According to transition-state theory on HSE06-D3(BJ)//r2SCAN+rVV10, the reaction O-H* + AlMe2(OiPr) → O-AlMe(OiPr)* + CH4 (AlMe2(OiPr) = isopropoxodimethylaluminium) at a full inhibitor layer of acetic acid (bound by AcOH + OH* → C2H3O2* + H2O; 3.4 per nm²), less one molecule per cell, on a-SiO₂ with an OH site density of 4.1 sites/nm² (1.45 nm² cell, gas at 10 Pa) (remark: not checked against measurements; one patch of a glass that a learned potential made; the slab has a lower form; with estimated vibrations) has a log10 of the surface reaction rate constant relative to the adsorbed state, k in s⁻¹, T = 250 °C of 5.2.
According to transition-state theory on optB88-vdW//r2SCAN+rVV10, the reaction Ru(tmm)(CO)3 → Ru(tmm)(CO)2* + CO (Ru(tmm)(CO)3 = tricarbonyl(trimethylenemethane)ruthenium) at a full inhibitor layer of 1,2,4-triazole (bound by triazole + NH2* → C2H2N3* + NH3; 3.4 per nm²) on amorphous Si3N4 with 4.3 NH2 and 4.3 NH per nm² (1.16 nm² cell, gas at 10 Pa) (remark: not checked against measurements; a higher saddle may lie on the way; its edge-sharing tetrahedra may be unusually reactive; one patch of a glass that a learned potential made; the slab has a lower form; with estimated vibrations) has a log10 of the surface reaction rate constant relative to the adsorbed state, k in s⁻¹, T = 250 °C of -4.7.
At the transition-state theory on optB88-vdW//r2SCAN+rVV10 level, the reaction Ru(dmbd)(CO)3 → C9H9O3Ru* + H* (by C-H scission; Ru(dmbd)(CO)3 = tricarbonyl(2,3-dimethylbutadiene)ruthenium) on bare Ru(0001) (1.01 nm² cell, gas at 10 Pa) (remark: r2SCAN+rVV10 missed its lab check on sticking probabilities; with estimated vibrations) shows a log10 of the surface reaction rate constant relative to the adsorbed state, k in s⁻¹, T = 250 °C of 10.6.
According to transition-state theory on rev-vdW-DF2//r2SCAN+rVV10, the reaction Hf(OiPr)4 → Hf(OiPr)3* + OiPr* (with further changes of bonds; Hf(OiPr)4 = tetraisopropoxohafnium) on clean TiSi₂(001) with the C54 structure (1.57 nm² cell, gas at 10 Pa) (remark: this method missed its lab check on sticking probabilities; a higher saddle may lie on the way; a lower path may exist; includes a rearrangement of the surface; other bonds change too; the slab has a lower form) has a log10 of the surface reaction rate constant relative to the adsorbed state, k in s⁻¹, T = 250 °C of 5.8.
According to transition-state theory on HSE06-D3(BJ)//r2SCAN+rVV10, the reaction O-H* + HfCp2Cl2 → O-Hf(C5H5)2Cl* + HCl (HfCp2Cl2 = dichlorobis(cyclopentadienyl)hafnium) at a full inhibitor layer of acetylacetone (enol) (bound by Hacac + OH* → C5H7O2* + H2O; 3.3 per nm²) on amorphous HfO2 with 6.7 OH per nm² (1.19 nm² cell, gas at 10 Pa) (remark: not checked against measurements; from a constrained structure, not a true saddle; one patch of a glass that a learned potential made; with estimated vibrations) has a log10 of the surface reaction rate constant relative to the adsorbed state, k in s⁻¹, T = 250 °C of -21.2.
At the transition-state theory on optB88-vdW//r2SCAN+rVV10 level, the reaction O-[C6H15Si]* + MoO2Cl2 → O-MoOCl2(O[C6H15Si])* at a full inhibitor layer of butyl(dimethylamino)dimethylsilane (bound by SiMe2(nBu)(NMe2) + H* → SiC6H15* + C2H7N; 2.7 per nm²), less one molecule per cell, on a-Al₂O₃ with an OH site density of 7.2 sites/nm² (1.11 nm² cell, gas at 10 Pa) (remark: not checked against measurements; an unconfirmed saddle; one patch of a glass that a learned potential made; the reference layer relaxed to a lower form; the slab has a lower form; with estimated vibrations) shows a log10 of the surface reaction rate constant relative to the adsorbed state, k in s⁻¹, T = 400 °C of 3.7.
At the transition-state theory on optB88-vdW//r2SCAN+rVV10 level, the reaction [C2H6N]* + Hf(OiPr)4 → OiPr* + [C2H6N]Hf(OiPr)3 (Hf(OiPr)4 = tetraisopropoxohafnium) at a full inhibitor layer of bis(dimethylamino)dimethylsilane (bound by SiMe2(NMe2)2 → SiC4H12N* + C2H6N*; 1.3 per nm²) on clean tungsten (110) surface (1.48 nm² cell, gas at 10 Pa) (remark: not checked against measurements; from a constrained structure, not a true saddle; with estimated vibrations) shows a log10 of the surface reaction rate constant relative to the adsorbed state, k in s⁻¹, T = 250 °C of -9.6.